With HISS, we obtain for a near-interface V_Si at SiO2/4H-SiC(1-100) (site bonded to 3 C + 1 O, 4H-SiC region, 1.0 Å from interface 1) (remark: one site in one model; one charge is only metastable; includes a wider rearrangement of the stack; its rebonding leaves an atom further out short of a bond; not converged with the cell's size; the same calculation in HSE06 missed its lab check) a position of the -2/-3 charge transition level relative to the valence-band maximum of 4H-SiC of 4.08 eV and a position of the -3/-4 charge transition level relative to the valence-band maximum of 4H-SiC of 3.85 eV.